La$_{5}$As$_{4}$S (I4/mmm), (110) surface plane, film 9.1 angstroms in thickness by r2SCAN meta-GGA -> vacuum work function 2.97 eV
zinc-blende indium(III) arsenide, Pt atom occupying an In lattice site, 1/16 substitution by r2SCAN+D3(BJ) (remark: doubtful: the moment doesn't fit the electron count, so bands are partly filled on this k-mesh) -> cell spin magnetic moment 1.824 Bohr magnetons, maximum local spin moment 0.482 Bohr magnetons
CrSi$_{4}$P$_{4}$ (P1), neutral native Si interstitial, 36-atom supercell by DFT (PBEsol) -> density of states N(E) averaged over approximately E$_{F}$ ± 0.4 eV 0.258 states/eV per atom, spin polarization near the Fermi level -48.50 %, cell spin magnetic moment 4 Bohr magnetons, maximum local spin moment 1.666 Bohr magnetons
Li$_{2}$BeSiTe$_{4}$ (I$\bar{4}$), Co atom occupying a Li lattice site (site 1 of 2), 1/8 substitution by r2SCAN0 (remark: doubtful) -> calculated largest energy gap near the Fermi level 1.609 eV
HfFeGe (P4/nmm) by MACE-MPA-0 (machine-learned potential) -> lowest ω$_{opt}$(Γ) (< 0 if imaginary) 83.36 cm^-1
Sc$_{2}$MnNi$_{2}$ (C2/m), neutral Mn vacancy, 30-atom supercell by r2SCAN meta-GGA -> average outward movement of the atoms coordinating the defect site 0.036 Å, maximum atomic displacement in the host lattice 0.041 Å
MgHg$_{2}$Se$_{3}$ (Imm2), (100) surface plane, film 6.5 angstroms in thickness by DFT-LDA -> ionization energy 5.64 eV
CaRh$_{2}$Si$_{2}$ (I4/mmm) by rVV10 -> density of states N(E) averaged over approximately E$_{F}$ ± 0.2 eV 0.340 states/eV per atom
ordered MoSi$_{1.5}$Ge$_{0.5}$ (Amm2), (010) surface plane, film 4.6 angstroms in thickness by r2SCAN meta-GGA -> ⟨d$_{NN}$⟩ 2.515 Å, slab thickness between the outermost nuclei 2.782 Å, smallest interatomic separation 2.484 Å
ordered Li$_{3}$PTe$_{3.5}$Se$_{0.5}$ (Pm) by r2SCAN meta-GGA -> transverse sound velocity v$_{t}$ of the polycrystalline aggregate 1.441 km/s, Debye temperature Θ$_{D}$ from the average sound velocity 156.4 K
inverse trirutile WV$_{2}$O$_{6}$, (001) surface plane, film 4.3 angstroms in thickness by PBEsol+DMFT -> calculated band gap E$_{g}$ 0.00 eV
CaBi$_{2}$O$_{4}$ (C2/m), (001) surface plane, film 6.1 angstroms in thickness by HSE06 hybrid DFT -> specific surface energy 0.19 J m⁻²
Ag$_{2}$GeSbS$_{4}$ (Pmn2$_{1}$), (010) surface plane, film 12.0 angstroms in thickness by PET-OMAD-S (machine-learned potential) -> specific surface energy 0.18 J m⁻²
Co$_{4}$PtNi (P6/mmm) by DFT (PBEsol) -> lowest ω$_{opt}$(Γ) (< 0 if imaginary) 54.32 cm^-1
La$_{3}$Rh$_{9}$B$_{2}$Ge (P$\bar{3}$m1), neutral La vacancy (site 2 of 2), supercell size: 30 atoms, reference: pure elements by DFT (PBEsol) -> formation energy 6.86 eV
MgYIn (P-62m), Zn substituting for Mg, 16.7% Zn by HSE06 hybrid DFT -> density of states N(E) averaged over approximately E$_{F}$ ± 0.4 eV 0.189 states/eV per atom
ordered VCl$_{1.5}$Br$_{1.5}$ (P$\bar{6}$2m), Cd atom occupying a vanadium lattice site, 1/6 substitution by r2SCAN+D3(BJ) -> lattice parameter a 6.334 Å, c 6.149 Å, ⟨d⟩ from the doped site to its 6 NNs 2.683 Å, lattice volume change on a per-atom basis 3.687 %
Mg$_{3}$RhCu$_{2}$ (P4/mmm), (110) surface plane, film 6.6 angstroms in thickness by DFT (PBEsol) -> vacuum work function 4.12 eV
Y3PdZn3Ge2 (P-62m), (10-10) surface, 17.8 Å film by HSE06 hybrid DFT -> density of states N(E) averaged over approximately E$_{F}$ ± 0.2 eV 0.301 states/eV per atom
Ni2AuZn (P4/mmm), neutral Zn-on-Au antisite, 32-atom cell, from the pure elements by DFT (PBEsol) -> formation energy -0.51 eV
TaFeCo$_{4}$ (F$\bar{4}$3m), Sc atom occupying a Ta lattice site, 1/4 substitution by DFT (PBEsol) -> density of states N(E) averaged over approximately E$_{F}$ ± 0.4 eV 1.239 states/eV per atom, spin polarization near the Fermi level -54.88 %, cell spin magnetic moment 27.37 Bohr magnetons, maximum local spin moment 2.679 Bohr magnetons
Ca3CoRhO6 (R-3c), neutral Co vacancy, 44-atom cell by r2SCAN meta-GGA (remark: doubtful: the run may have ended in a false, metastable or unconverged electronic or spin state) -> density of states N(E) averaged over approximately E$_{F}$ ± 0.4 eV 0.400 states/eV per atom, spin polarization near the Fermi level -72.13 %
ordered Mg$_{0.5}$Zn$_{0.5}$Sn$_{2}$O$_{3}$ (Cm) by SevenNet-l3i5+D3(BJ) (machine-learned potential) -> E$_{form}$ -1.45 eV per atom
YScInN$_{3}$ (C2), neutral In vacancy (site 2 of 2), 48-atom supercell by r2SCAN meta-GGA -> average outward movement of the atoms coordinating the defect site 0.162 Å, maximum atomic displacement in the host lattice 0.178 Å